Computed values

Within HISS, an O vacancy near the interface of amorphous SiO2 on single-layer MoS2 (4.5 Å into the amorphous SiO2 from interface 1, total charge 0, reaction: Si-Si + H2O → Si-OH + H-Si) (remark: one path at one site in one model; may include a change elsewhere in the stack; the reactants have a lower arrangement; the products have a lower arrangement; not checked against measurements) is found to have an EFS − EIS of -0.74 eV.

a C dangling bond back-bonded to three Si atoms near the Al2O3/4H-SiC(0001) interface (0.9 Å into the 4H-SiC from interface 2, the C face, (000-1), of 4H-SiC against Al2O3, total charge +1, reaction: among the atoms of C-H + H on an anion, a step that breaks C-H, C-Al, O-Al and O-H and forms C-H, C-H, O-Al, Al-O, O-Al, Al-H and Al-O) was studied in HSE06 (remark: one path at one site in one model; not checked against measurements), where its EFS − EIS equals 0.95 eV.